According to r²SCAN+rVV10, an unsupported (10-10) nanosheet of 6 cation layers taken from the wurtzite polymorph of ZnO (P6_3mc) (2×1 cell, bare, doped with 1 Mg for Zn per 34 Å² cell, dopants in the middle layers) (remark: not checked against measurements) has a mean effective coordination number (ECoN) of Mg of 4.0, an average bond length around magnesium of 1.958 angstrom, an average Bader charge on the magnesium atoms of 1.66 e and a change in bond vectors far from the dopant atoms (mean) of 0.00 angstrom.